First-principles data

formula & space group & system & method & remark & result \\
\hline
ZrWTi3C5 & R3m, rhombohedral & - & optB86b-vdW & - & density of states within about 0.4 eV of the Fermi level 0.279 states/eV per atom \\
Hg3Zn2Te5 & C2 & - & r2SCAN & - & lattice constant a 14.22 Å; lattice constant b 6.390 Å; lattice constant c 10.05 Å \\
TiRhSi & - & (100) film, about 12 Å thick, with Ta for the outermost Ti & HSE06 & - & density of states within about 0.2 eV of the Fermi level 0.402 states/eV per atom \\
Zr5Ru & P4/mmm & neutral Zr vacancy (site 2 of 3), 24-atom cell, Zr-rich & PET-OMat-S (machine-learned potential) & - & formation energy 2.77 eV \\
WVO4 & P-42_1m, tetragonal & (001) surface plane, 11.1 Å slab & HSE06 & doubtful & electron affinity 5.08 eV \\
Zr3S3Se2Te & Cm, monoclinic & freestanding sheet, 2L & HSE06+D3 & - & cleavage energy 0.24 J/m² \\
ordered Ba0.25Sr0.75InP & I4mm, tetragonal & - & optB88-vdW & - & density of states within about 0.4 eV of the Fermi level 0.295 states/eV per atom \\
stannite Cu2CdSnS4 & I-42m & Mn substituting for Cu, 1 in 8 & r2SCAN & doubtful: the moment doesn't fit the electron count, so bands are partly filled on this k-mesh & net spin moment of the cell 4.53 μB; largest spin moment on one atom 4.271 μB \\
MnFePt2Ni8 & C2/m, monoclinic & - & PET-OMat-S (machine-learned potential) & - & bulk modulus 139 GPa \\
AcGaF6 & R-3m, rhombohedral & (11-20) surface plane, 3.6 Å slab & HISS & - & calculated smallest direct gap 8.975 eV \\
BaRhPt2Ga4 & R-3m, rhombohedral & neutral vacancy on the platinum sublattice, 32-atom supercell, elemental reference states & HSE06 & doubtful: it includes the strain energy of another functional's geometry & formation energy 2.13 eV \\
Au14AgAl & P4/mmm, tetragonal & neutral vacancy on the gold sublattice (site 4 of 5), 32-atom supercell, elemental reference states & HSE06 & doubtful: it includes the strain energy of another functional's geometry & formation energy 0.59 eV \\
La5AuSn2 & Pbam, orthorhombic & (010) surface plane, 12.8 Å slab & BEEF-vdW & - & work function 2.75 eV \\
Sb5Se8 & F-43m & (001) surface, 11.7 Å film & r2SCAN & - & calculated band gap 0.00 eV \\
TiTaNi2Si2 & Amm2, orthorhombic & (010) surface plane, 7.9 Å slab & r2SCAN & - & density of states within about 0.2 eV of the Fermi level 0.691 states/eV per atom \\
Zr4NiZn3 & P4/mmm, tetragonal & mercury dopant on a zinc site (site 2 of 2), site fraction 1/12 & r2SCAN+SOC & - & density of states within about 0.4 eV of the Fermi level 0.770 states/eV per atom \\
FeBiO4 & I4_1md, tetragonal & - & HSE06 & doubtful: it includes the strain energy of another functional's geometry & formation energy -0.97 eV per atom \\
La3Y5S8 & R-3m & Se substituting for S (next to 2 La and 4 Y), 1 in 16 & LDA & doubtful: it includes the strain energy of another functional's geometry & substitution energy 0.74 eV \\
Al3BAs2P2 & Cm, monoclinic & - & PET-MAD-S 1.6 (machine-learned potential) & - & formation energy -0.43 eV per atom \\
CaPd2NiGa4 & R-3m, rhombohedral & - & PBEsol & - & volume 16.7 Å³ per atom \\
LiCaGaN2 & P21/c & - & PBEsol & - & volume 11.6 Å³ per atom \\
AgZnInSe3 & Cm, monoclinic & mercury dopant on an indium site, site fraction 1/6 & r2SCAN+rVV10 & - & calculated widest gap near the Fermi level 0.425 eV; calculated gap between filled and empty levels 0.000 eV \\
Ti4MoC4N & R-3m & S substituting for N, 1 in 4 & HSE06 & - & substitution energy 2.58 eV \\
ordered Hf0.25Ti0.75MoC2 & P2/m, monoclinic & - & HSE12s & - & density of states within about 0.4 eV of the Fermi level 0.257 states/eV per atom \\